First-principles data

Calculations on O vacancy with added N near the amorphous SiO2/amorphous InGaZnO4 interface (model 2) (0.5 angstroms inside the SiO2 (amorphous) from interface 2) with HSE06 (remark: one site in one model; includes a wider rearrangement of the stack; this method missed its lab check) yield a transition level above valence band of amorphous InGaZnO4 (+3/+2) of 1.23 eV. Calculations on a subsurface S interstitial in TiSi(210) (Si/Ti termination) (axes b < c < a, 1.0 S atoms/nm², most stable site 2.15 to 4.3 Å deep) with RPBE on rescaled rev-vdW-DF2 geometries (remark: the same calculation in rev-vdW-DF2 missed its lab check on pure metals; metastable, as a structure with a displaced host atom lies over 1 eV lower) yield an absorption energy (S taken from gaseous H2S minus H2, negative if exothermic) of 2.67 eV and an energy relative to S on the surface of 4.24 eV. Calculations on P on Sc sites at the coincidence-matched interface of N-terminated wurtzite AlN(000-1) with Al3Sc(111) (areal solute density 1/1.16 nm⁻², commensurate 4:13 surface cells, θ = 13.9°, ε(AlN) = 3.2%, 3.2%) with PBEsol (remark: not checked against measurements; an idealized interface, with no sites tried inside the AlN; the solute relaxes over 1 Å off that site) yield a segregation energy from a substitutional site in bulk Al3Sc (negative if bound) (most stable site) of -1.51 eV. Calculations on randomly distributed Rh_Al substitutional defects in Al3Sc in Pm-3m (Al-site fraction 4%, overall site fraction 2.9/100) with r2SCAN on PBEsol geometries yield a rough share of the projected density of states at the Fermi level (on Sc) of 64 %, a rough share of the projected density of states at the Fermi level (on Al) of 25 % and a rough share of the projected density of states at the Fermi level (on Rh) of 12 %. Calculations on an unsupported (10-10) film with a thickness of 1.17 nm, made of Ru in P63/mmc (10 atomic planes, Ru termination top and bottom with bulk-truncated d12 = 0.78 Å, ordered F adsorption on the top side, coverage 8.7 atoms/nm²) with PBEsol on rescaled r2SCAN geometries (remark: this method missed its lab check on elements' work functions) yield a work function (mean of the top and bottom faces) of 5.61 eV. Calculations on Ge-doped AlAs (F-43m, 6.25% of As sites substituted, 1.4×10²¹ cm⁻³) (non-SOC calculation, ordered array of neutral impurities, host at its undoped r2SCAN lattice constants) with TASK on r2SCAN geometries (remark: the same calculation in HSE06 missed its lab check; the mass is rough, as the band is strongly mixed) yield an optical effective mass of the holes of 0.557 m_e and a unscreened plasma energy of 1.84 eV. Calculations on MgAl2O4 in Fd-3m (spinel structure, in shear on (111) along [1-10], other stresses relaxed) with r2SCAN yield a stiffness of the softest long-wavelength acoustic wave (at 24.5% shear strain) of 25.1 GPa. Calculations on a shorted metal-ferroelectric-metal structure of Pca2_1 ZrO2(001) with Mo(110) as top and bottom electrodes (8 cation planes thick, bcc Mo strained to fit the film, abrupt single-domain model, polarization counted from cubic fluorite, with 1/2 O removed for each outermost cation at its top interface, at the bottom electrode) with PBEsol on r2SCAN+rVV10 geometries (remark: the same calculation in r2SCAN+rVV10 missed its lab check; includes any change in the interface's bonding) yield a change in the electron barrier on polarization switching (pointing away from the electrode minus toward it) of -0.02 eV. With r2SCAN-D4/SMD//B3LYP-D4, we obtain for the reaction of HCl with the hafnium silicate model compound Hf(OH)3-OSi(OH)3 to break the Hf–O bond under aqueous conditions (3 additional explicit water molecules, 1 M preassociated etchant, incoming ligand binds to the metal first) (remark: this method missed its lab check; includes the metal's uptake of water; the metal may hold too few waters; forms with a further bridge, which can be much lower, were left out) a Gibbs energy of the first transition state relative to the separated reactants (Hf-Cl forms, 25 °C) of -43.2 kJ/mol. Calculations on the etch step (*N)2(*NH)SiF + H2O(g) → (*N)(*NH)SiF(OH) + *NH (H2O breaking the Si-N back bond (to *N)) on amorphous Si3N4 with 4.3 F and 4.3 NH per nm² (at the Si that starts bonded to F at 1.59, N at 1.69, N at 1.80 and N at 1.84 Å, whose 1.84 Å bond breaks, 1.16 nm² cell) with r2SCAN+rVV10 (remark: one patch of a glass that a learned potential made; one site of one small amorphous model; the surface is metastable, as it has a lower form) yield a highest occupied level of the slab (before the step, relative to vacuum) of -6.24 eV, a lowest unoccupied level of the slab (before the step, relative to vacuum) of -2.20 eV, a change in the cell's outward dipole (at the transition state, from the surface before the step) of 0.15 e Å and a Hirshfeld charge of the reacting N atom (at the transition state) of -0.35 e. Calculations on an ordered monolayer of the carboxylic acid C12H24O3 (R-COOH → RCOO* + H*, R = 11-hydroxyundecyl, H* on a surface anion) on clean wurtzite ZnO(10-10) with optB88-vdW on rev-vdW-DF2 geometries (remark: not checked against measurements; a small difference, which magnifies errors) yield a reaction energy per added molecule (on going from 2.98 to 3.98 per nm², negative if favourable) of -2.7 eV and a reaction energy per added molecule (on going from 3.98 to 4.47 per nm², negative if favourable) of -3.0 eV. Calculations on an In atom (with a share of the trapped electrons; neighbours O at 2.08, 2.18 and 2.22 Å; nearest metal Zn at 2.97 Å; 5.04 Å from the defect) at an O vacancy holding one H (charge -1; as H on metal; the missing O was bonded to 1 In and 2 Zn; nearest metals Zn at 1.7 Å, Zn at 1.9 Å, In at 2.1 Å, Zn at 3.3 Å and Zn at 3.5 Å) in amorphous In-Zn mixed oxide with a molar In-to-Zn ratio of 1:1 with HSE06 on r2SCAN geometries (remark: such values missed their lab check, which had only other elements; a learned potential made the glass; it may ionize in a larger cell; metals trap two of the electrons, and in HSE06 such forms are almost never as stable as charge +1; the sign means little, as η is near 1) yield a quadrupole coupling C_Q of ¹¹⁵In of 292 MHz and a field-gradient asymmetry η of 0.98. With PBEsol, we obtain for the band of the symmetric Ru-C stretch of CH bonded to two C and Ru (one mode per cell) at the reacting site before the step O-Ru(C5H5)* + H2O + H2O → O-Ru(OH)* + CpH + H2O (earlier: RuCp2 binds at O-H and loses Cp as CpH) on hydroxylated α-cristobalite SiO2(101) (single silanols, 4.9 OH/nm²) (lateral cell size 1.6 nm²) (remark: not checked against measurements; less sure, as it couples to atoms that were held) an infrared intensity (per cell, field normal to the surface) of 9.0 km/mol. With r2SCAN+rVV10, we obtain for Sb on B's site beside an adatom of H in free-standing monolayer h-BN (remark: the conduction band edge is a weakly bound state; such values missed their lab check) a transition level below conduction band (+1/0) of 4.16 eV and a transition level below conduction band (0/-1) of 1.27 eV. With PBEsol with a finer k-mesh on r2SCAN+rVV10 geometries, we obtain for a shorted KNbO3-based FeCAP (P4mm phase, (001) orientation) with Pt(001) electrodes (N = 16 cation planes, terminations NbO2 (bottom) and KO (top), Pt electrodes, fcc, in-plane lattice set by the film, sharp interfaces, single domain, P toward the top interface) (remark: the same calculation in HSE06 missed its lab check; a band edge is near the Fermi level in r2SCAN+rVV10, so carriers may spill into the film) an electron barrier (interface that the polarization points away from) of 0.00 eV, an electron barrier (interface that the polarization points toward) of -0.01 eV, a hole barrier (interface that the polarization points away from) of 1.55 eV and a hole barrier (interface that the polarization points toward) of 1.56 eV. With DD-r2SCAN, we obtain for Mg on In's site next to a vacancy of In in bixbyite In2O3 in Ia-3 (on the In site with 6 O neighbours at a mean 2.18 Å and the In site with 6 O neighbours at a mean 2.19 Å, net spin 0 μB at charge -2 and 1 μB at charge -3, in a metastable form at charge -2) (remark: one charge is never the lowest (negative U); the pair isn't bound at some charges) a mass-weighted displacement ΔQ between the charge states (-2/-3) of 7.44 amu^½ Å and a largest displacement of an atom between the charge states (-2/-3) of 1.35 Å. Calculations on (V_O + F) near the interface of polar-oriented GaN with overlying SiO2 (interface 2 between GaN (N face, (000-1)) and amorphous SiO2, 1.4 Å into the SiO2) with HISS (remark: one site in one model; one charge is only metastable; the same calculation in HSE06 missed its lab check) yield a transition level above valence band of GaN (+1/0) of 4.32 eV. Calculations on neutral Ti–O bond hydrolysis in Ti(OH)3–OTi(OH)3 (TiO2 cluster model) in water (+2 explicit H2O, pure H2O, hydrolysis) with r2SCAN-D4/SMD//B3LYP-D4 (remark: this method missed its lab check; the metal has fewer neighbors than in many solids, so may react far more easily than its film; the metal may hold too few waters; ωB97M-V's barriers on metals are below measured ones; forms with a further bridge, which can be much lower, were left out) yield a Gibbs energy barrier at 25 °C (largest rise from the reactants or any minimum reached first) of 35.3 kJ/mol and a log10 of the Eyring rate per bond in s⁻¹ (25 °C, in pure water) of 6.6. With r2SCAN, we obtain for an excess carbon atom in a-Ta50N32O18 (one model cell, bottleneck saddle of the easiest infinite path, saddle neighbours Ta 2.02/2.03/2.16/2.20 Å, ZPE not included) (remark: not checked against measurements; a cell of the glass isn't fully settled; the settled glass's own saddles weren't calculated, which makes the barrier unsure; for H in metallic glasses such barriers are mostly above the measured ones; a learned potential made the glass) an activation energy of permeation (per atom, from diamond) of 1.92 eV. With ωB97X-D3(BJ), we obtain for the reactant complex of the gas-phase ligand exchange Sc(Me-amd)Cp2 + AlH3 → ScH(Me-amd)Cp + AlH2Cp (singlet; Me-amd: N,N'-dimethylacetamidinate) a Al-C distance (bond that the reaction forms) of 3.56 Å and a Al-C Mayer bond order (bond that the reaction forms) of 0.00. With HSE06, we obtain for the V_{Ga}–Zn_{Ga} complex in zinc-blende GaAs in F-43m (overall spin moment 0 μB when the defect charge is -2, 1 μB when it is -3) (remark: the same atoms are lower as another defect; the spin is unsure; the pair isn't bound at some charges) a transition level above valence band (-2/-3) of 0.72 eV and a transition level below conduction band (-2/-3) of 0.63 eV. Calculations on an O atom (neighbours Ga at 1.86 Å (which has 4 O), Zn at 1.95 Å (4 O), Zn at 1.97 Å (4 O), In at 2.32 Å (6 O)) in amorphous In-Ga-Zn oxide (In:Ga:Zn = 1:3:2) (defect-free, quenched sample 7, 1 eV broadening, energy scale calibrated to ZnO's measured peak) with r2SCAN with a full core hole (remark: such values missed their lab check; a learned potential made the glass) yield an onset of the O K-edge absorption (where the cross-section reaches 0.25 Mb) of 533.00 eV, a centroid of the O K-edge absorption (over 528 to 548 eV) of 538.68 eV, a peak energy of the O K-edge absorption (1st of 3 peaks) of 535.3 eV, a peak energy of the O K-edge absorption (2nd of 3 peaks) of 538.1 eV and a peak energy of the O K-edge absorption (3rd of 3 peaks) of 544.2 eV. Calculations on the Sn_{Ga}–Mn_{Ga} complex in hexagonal GaN (charge 0, spin 5/2, about C1 symmetry, nucleus: N with 2 Ga at 1.92 to 1.93 Å, 1 Sn at 2.00 Å and 1 Mn at 2.09 Å, 2.09 Å from the atom with the most spin) with r2SCAN on HSE06 geometries yield a quadrupole coupling eQVzz/h of ¹⁴N of -1.74 MHz and a net spin on the atom (in its Voronoi cell) of 0.076 electrons. With r2SCAN, we obtain for an added Co atom in a-ZrSiO4 (defect charge +2, ensemble average over cells) (remark: a learned potential made the glass) a Bader charge of Co (at the transition state of migration) of 1.34 e, a net spin moment (at the transition state of migration) of 3 μB, a distance from Co to its nearest atom (at the transition state of migration) of 1.93 Å and a strain energy of the glass (at the transition state of migration) of 2.67 eV.